Crystal & Space group & Functional & Density of states within about 0.2 eV of the Fermi energy [states/eV per atom] \\
\hline
Al$_{3}$PtTa$_{2}$ & P3m1 & r2SCAN+SOC & 0.699 \\